Computed values

With DFT-HSE06, we obtain for tetragonal CsKRb₂Li₄Te₄ (I4mm) ((001) plane strained biaxially by +0.75%) a calculated VBM–CBM gap of 3.08 eV.
With HSE12s, we obtain for rhombohedral AlBAsSb (R3m) a calculated VBM–CBM gap of 0.00 eV.
With SCAN, we obtain for rhombohedral SnHfO₃ (R3m) a calculated VBM–CBM gap of 3.15 eV.
Calculations on BaCu2Al (R-3m) (+0.75% uniaxial strain along [0001]) with DFT-PBEsol yield a calculated VBM–CBM gap of 0.00 eV.